Computed values

Zr3CP in Cmcm was studied in r2SCAN, where its formation enthalpy equals -1.21 eV per atom.
Within r2SCAN+SOC, tetragonal BaPt<sub>4</sub>In<sub>6</sub> in I-42m, tetragonal is found to have a V/N of 22.9 Å3/atom.
Within PBEsol, monoclinic Na<sub>2</sub>LaYS<sub>4</sub> in P2/m, monoclinic is found to have an a-axis lattice constant of 6.972 angstrom, a b-axis lattice constant of 4.058 angstrom, a unit-cell parameter c of 7.037 angstrom, a calculated density of 3.561 g/cm^3, an average distance from each atom to its closest neighbor of 2.800 angstrom and a cell angle beta (conventional cell) of 109.6 °.
Within LDA, the (1 0 0) face of tetragonal SrCo<sub>2</sub>Ga<sub>2</sub> in I4/mmm, tetragonal (6.2 Å thick) is found to have a D(E) averaged from about 0.2 eV below to about 0.2 eV above E<sub>F</sub> of 1.404 states/eV per atom and a largest on-site spin moment of 1.037 μB.
V5As3 in C2/c was studied in mBEEF, where its D(E) averaged from about 0.4 eV below to about 0.4 eV above E<sub>F</sub> equals 0.708 states/eV per atom.
orthorhombic YbPdIr in Imma, orthorhombic was studied in PBEsol (remark: doubtful: two programs disagree under PBEsol), where its D(E) averaged from about 0.4 eV below to about 0.4 eV above E<sub>F</sub> equals 4.858 states/eV per atom and its ΔH<sub>mix</sub> relative to YbIr<sub>2</sub> (Fd-3m) and YbPd<sub>2</sub> (Fd-3m) equals 51.02 meV/atom.
Within PBEsol, a neutral Rb interstitial in trigonal RbLiTeCl<sub>6</sub> in P312, trigonal (calculated in a cell of 27 atoms) is found to have a total spin magnetic moment of the cell of 1 μB and a largest on-site spin moment of 0.126 μB.
The (0 1 0) face of monoclinic In<sub>2</sub>MnZr<sub>2</sub>S<sub>6</sub> in C2/m, monoclinic (16.3 Å thick) was studied in HISS (remark: not the ground state), where its net spin moment equals 0.45 Bohr magnetons per atom.
Within v2-sregTM, the (1 1 0) face of monoclinic Ti<sub>4</sub>TaAl<sub>5</sub> in P2/m, monoclinic (10.3 Å thick) is found to have an electron work function of 3.86 eV.
Within r2SCAN, the (1 1 0) face of tetragonal HfTaC<sub>2</sub> in P4/nmm, tetragonal (6.8 Å thick) is found to have a calculated bandgap energy of 0.00 eV.
Within vdW-DF2, the (11-20) surface of InAlPSb in P3m1 (8.5 Å film) is found to have a calculated E<sub>g</sub> (direct) of 1.282 eV.
The (11-20) face of rhombohedral ordered In<sub>0.5</sub>Ga<sub>0.5</sub>As in R-3m, rhombohedral (9.6 Å thick) was studied in PBEsol, where its D(E) averaged from about 0.2 eV below to about 0.2 eV above E<sub>F</sub> equals 0.212 states/eV per atom.
monoclinic MgSe<sub>2</sub> in C2/m, monoclinic was studied in r2SCAN (remark: doubtful: it relaxed to a cell whose proportions differ from the given one's by over 8%), where its formation enthalpy equals -0.88 eV per atom.
rhombohedral KAgF<sub>6</sub> in R-3m, rhombohedral was studied in SevenNet-l3i5+D3(BJ) (machine-learned potential), where its isotropic shear modulus μ (Hill approximation) equals 8.56 GPa, its VRH-averaged elastic modulus E equals 23.18 GPa, its elastic stiffness constant C<sub>11</sub> equals 42.97 GPa, its elastic stiffness constant C<sub>12</sub> equals 25.41 GPa, its elastic stiffness constant C<sub>13</sub> equals 15.25 GPa and its elastic stiffness constant C<sub>33</sub> equals 40.86 GPa.
Within r2SCAN+rVV10, the (1 0 0) face of tetragonal ordered In<sub>0.25</sub>Ga<sub>0.25</sub>Al<sub>0.5</sub>P in I-42m, tetragonal (11.1 Å thick) is found to have an EA of 4.16 eV.
A Pd substitutional on Al in β-aluminium titanate in Cmcm, orthorhombic (with 25% palladium) was studied in r2SCAN, where its total spin magnetic moment of the cell equals 1 μB and its largest on-site spin moment equals 0.569 μB.